| compound | case | method | remark | result |
|---|---|---|---|---|
| HF adsorbed on bare zinc-blende ZnS(110) | non-dissociative adsorption, θ = 0.82 nm⁻² | r2SCAN+rVV10 | - | deformation energy of the surface 0.12 eV; deformation energy of the adsorbate 0.04 eV; interaction energy of the deformed adsorbate and surface -0.80 eV; nonlocal dispersion term of the adsorption energy -0.08 eV; zero-point energy change on adsorption 0.06 eV; highest harmonic wavenumber of the adsorbate 3257 cm-1 |
| nitrogen adatom on the clean GaN (10-10) surface | adsorbate density 1.01 nm^-2 | r2SCAN+rVV10 | at best metastable, as a reacted form is lower in r2SCAN+rVV10; a bond of the surface opens | deformation energy of the surface 5.09 eV; interaction energy of the deformed adsorbate and surface -7.45 eV; nonlocal dispersion term of the adsorption energy -0.08 eV; zero-point energy change on adsorption 0.11 eV; highest harmonic wavenumber of the adsorbate 1232 cm-1 |
| CF2 adsorbed on diamond(100)-(2×1), with one H on each dimer atom | coverage 0.99 per nm², intact | r2SCAN+rVV10 | - | deformation energy of the surface 0.00 eV; deformation energy of the adsorbate 0.00 eV; interaction energy of the deformed adsorbate and surface -0.19 eV; nonlocal dispersion term of the adsorption energy -0.13 eV; zero-point energy change on adsorption 0.02 eV; highest harmonic wavenumber of the adsorbate 1188 cm-1 |
| MgCp2 adsorbed on fluorinated monoclinic HfO2(-111), with 18.3 F per nm² | non-dissociative adsorption, θ = 0.76 nm⁻² | r2SCAN+rVV10 | partly dissociated, with a bond stretched by over 18%; the surface is metastable, as it has a lower form; a bond of the surface opens | deformation energy of the surface 2.17 eV; deformation energy of the adsorbate 2.06 eV; interaction energy of the deformed adsorbate and surface -5.26 eV; nonlocal dispersion term of the adsorption energy -0.40 eV |
| adsorbed TiCl<sub>4</sub> on a hydroxylated monoclinic ZrO<sub>2</sub>(-111) slab with 2.3 terminal OH, 2.3 bridging OH and 2.3 H<sub>2</sub>O per square nanometre | non-dissociative adsorption, θ = 0.75 nm⁻² | r2SCAN+rVV10 | partly dissociated, with a bond stretched by over 18%; a bond of the surface opens | deformation energy of the surface 3.66 eV; deformation energy of the adsorbate 3.85 eV; interaction energy of the deformed adsorbate and surface -9.92 eV; nonlocal dispersion term of the adsorption energy -0.60 eV; zero-point energy change on adsorption 0.03 eV; highest harmonic wavenumber of the adsorbate 533 cm-1 |
| CH<sub>2</sub> adsorbate on non-crystalline Al<sub>2</sub>O<sub>3</sub> with an areal density of 7.2 OH groups per nm² | non-dissociative adsorption, θ = 0.90 nm⁻² | r2SCAN+rVV10 | one small patch, and a learned potential made the glass; the surface is metastable, as it has a lower form; at best metastable, as a reacted form is lower in r2SCAN+rVV10; a bond of the surface opens | deformation energy of the surface 2.90 eV; deformation energy of the adsorbate 0.30 eV; interaction energy of the deformed adsorbate and surface -5.58 eV; nonlocal dispersion term of the adsorption energy -0.19 eV; zero-point energy change on adsorption 0.27 eV; highest harmonic wavenumber of the adsorbate 3061 cm-1 |
| hexafluoroacetylacetone (enol) adsorbed on fluorinated β-Ga2O3(010), with 2.9 terminal F and 8.7 bridging F per nm² | non-dissociative adsorption, θ = 0.73 nm⁻² | r2SCAN+rVV10 | the surface is metastable, as it has a lower form | deformation energy of the surface 0.40 eV; deformation energy of the adsorbate 0.15 eV; interaction energy of the deformed adsorbate and surface -2.09 eV; nonlocal dispersion term of the adsorption energy -0.52 eV |
| WF6 adsorbed on AlN(0001), with NH2 on three in four of the top Al atoms and NH3 on the rest | coverage 1.00 per nm², intact | r2SCAN+rVV10 | the gap nearly closes, so it's sensitive to the cell and method; the slab has an unscreened polarization field | deformation energy of the surface 0.00 eV; deformation energy of the adsorbate 0.00 eV; interaction energy of the deformed adsorbate and surface -0.34 eV; nonlocal dispersion term of the adsorption energy -0.22 eV |
| ZnEt2 adsorbed on fluorinated bixbyite In2O3(111), with 3.4 bridging F per nm² | coverage 0.56 per nm², intact | r2SCAN+rVV10 | at best metastable, as a reacted form is lower in r2SCAN+rVV10; a bond of the surface opens | deformation energy of the surface 0.51 eV; deformation energy of the adsorbate 0.74 eV; interaction energy of the deformed adsorbate and surface -2.59 eV; nonlocal dispersion term of the adsorption energy -0.56 eV |
| atomic H adsorbed on Si(111), with one H on each top Si atom | adsorbate density 0.87 nm^-2 | r2SCAN+rVV10 | at best metastable, as a reacted form is lower in r2SCAN+rVV10; a bond of the surface opens | deformation energy of the surface 1.92 eV; interaction energy of the deformed adsorbate and surface -2.73 eV; nonlocal dispersion term of the adsorption energy -0.03 eV; zero-point energy change on adsorption 0.21 eV; highest harmonic wavenumber of the adsorbate 2048 cm-1 |
| MoCl5 adsorbed on a free monolayer of MoS2 | coverage 0.72 per nm², intact | r2SCAN+rVV10 | - | deformation energy of the surface 0.00 eV; deformation energy of the adsorbate 0.00 eV; interaction energy of the deformed adsorbate and surface -0.49 eV; nonlocal dispersion term of the adsorption energy -0.37 eV; zero-point energy change on adsorption 0.01 eV; highest harmonic wavenumber of the adsorbate 440 cm-1 |
| 1,3-dimethylimidazol-2-ylidene adsorbed on Ru(0001), with a full layer of H in fcc hollows | non-dissociative adsorption, θ = 0.99 nm⁻² | r2SCAN+rVV10 | at best metastable, as a reacted form is lower in r2SCAN+rVV10 | deformation energy of the surface 1.62 eV; deformation energy of the adsorbate 0.21 eV; interaction energy of the deformed adsorbate and surface -3.03 eV; nonlocal dispersion term of the adsorption energy -0.48 eV |
| BCl<sub>3</sub> adsorption complex on clean Ti(0001) | non-dissociative adsorption, θ = 0.84 nm⁻² | r2SCAN+rVV10 | the slab's magnetism is unchecked; the slab's magnetism is probably much exaggerated; at best metastable, as a reacted form is lower in r2SCAN+rVV10 | deformation energy of the surface 0.30 eV; deformation energy of the adsorbate 1.82 eV; interaction energy of the deformed adsorbate and surface -4.90 eV; nonlocal dispersion term of the adsorption energy -0.39 eV; zero-point energy change on adsorption -0.01 eV; highest harmonic wavenumber of the adsorbate 595 cm-1 |
| TiCl<sub>4</sub> on the bare (101) surface of anatase TiO<sub>2</sub> | non-dissociative adsorption, θ = 0.86 nm⁻² | r2SCAN+rVV10 | - | deformation energy of the surface 2.60 eV; deformation energy of the adsorbate 3.98 eV; interaction energy of the deformed adsorbate and surface -8.36 eV; nonlocal dispersion term of the adsorption energy -0.61 eV; zero-point energy change on adsorption 0.04 eV; highest harmonic wavenumber of the adsorbate 456 cm-1 |
| SiMeCl3 adsorbed on bare Mo(110) | non-dissociative adsorption, θ = 0.89 nm⁻² | r2SCAN+rVV10 | at best metastable, as a reacted form is lower in r2SCAN+rVV10 | deformation energy of the surface 0.07 eV; deformation energy of the adsorbate 0.04 eV; interaction energy of the deformed adsorbate and surface -0.92 eV; nonlocal dispersion term of the adsorption energy -0.48 eV |
| SiH3(NMe2) adsorbed on β-Si3N4(0001) with 6.0 OH and 6.0 NH per nm² | non-dissociative adsorption, θ = 0.67 nm⁻² | r2SCAN+rVV10 | the surface is metastable, as it has a lower form | deformation energy of the surface 0.22 eV; deformation energy of the adsorbate 0.04 eV; interaction energy of the deformed adsorbate and surface -0.94 eV; nonlocal dispersion term of the adsorption energy -0.25 eV |